Simulation summary

r²SCAN+rVV10 predicts that PtInGe (P4/nmm) has a volume of 20 Å³/atom.
r²SCAN+rVV10 predicts that a (10-11)-oriented surface of Sm3CuSiS7 (P63) has a surface energy of 1.0 J/m2.
DFT-r2SCAN predicts that a (110)-oriented surface of NiCuAl (P4mm) (spin polarization neglected) has a surface energy of 1.7 J/m2.
Meep, on r²SCAN+rVV10 predicts that Re3N (P-6m2) (gap: HSE06, wavelength: 365, period: 100, width: 30, height: 200) (remark: a lower bound) has a wire-grid extinction ratio at 365 nm of 66.5 dB.
DFT-r2SCAN gives KZn2(BO3)Br2 (R32) a bulk modulus of 35 GPa.
DFT-PBEsol gives LaGe (Pnma) a magnetic moment of 0.0 μB/atom.
DFT-r2SCAN gives Ag2ZnGeSeS3 (Cm) a density of 4.95 g/cm³, an energy above competing phases of 36 meV/atom and a cohesive energy of 3.24 eV/atom.
r²SCAN+rVV10, quasi-harmonic to first order gives zinc blende BeTe a mean linear thermal expansion from 300 to 1000 K by r2SCAN of 9.7 10⁻⁶/K, a thermal pressure coefficient at 300 K by r2SCAN of 1.43 MPa/K, a mean Grüneisen parameter at 300 K by r2SCAN of 0.94 and a mean linear thermal expansion at 300 K by r2SCAN of 8.0 10⁻⁶/K. When BeTe (F-43m) is measured, the linear thermal expansion coefficient is 7.66 10⁻⁶/K (zinc blende, 300 K).
DFT-HSE06 gives Zn2GaO2N (Cmc21) a calculated band gap of 2.4 eV.
DFT-HSE06 predicts that MgZrN2 (I41/amd) has a highest vibration at Γ, without the longitudinal shift, in HSE06 of 565 cm⁻¹, a scattering efficiency of the strongest Raman line above 50 cm⁻¹ in HSE06 of 1345.3 10⁻⁹ per cm and steradian, a scattering efficiency of all the Raman lines above 50 cm⁻¹, longitudinal ones aside, in HSE06 of 2392.3 10⁻⁹ per cm and steradian, a share of the strongest Raman line in the spectrum's area, in HSE06 of 56 % and a frequency of the strongest Raman line in HSE06 of 541 cm⁻¹.
DFT-r2SCAN predicts that K2MgO2 (Ibam) has a magnetic moment of 0.0 μB/atom.
r²SCAN's bands fitted to HSE06's (with spin-orbit coupling) predicts that CaMgZnAs2 (P3m1) (temperature: 900, bands: hse06, doping: 20) has a band gap of the bands used, in HSE06 with spin-orbit coupling, negative for an overlap of 1.50 eV.
DFT-HSE06 predicts that In3AlSb4 (P-43m) has a formation energy of -0.2 eV/atom.
optB86b-vdW predicts that LiSb2Te4 (R-3m) has a volume of 30 Å³/atom.
DFT-r2SCAN gives a (010)-oriented surface of InAlTe3 (Cc) an ionization potential of 5.2 eV.
r²SCAN+rVV10 predicts that KAgZrTe3 (Cmcm) has a volume of 30 Å³/atom.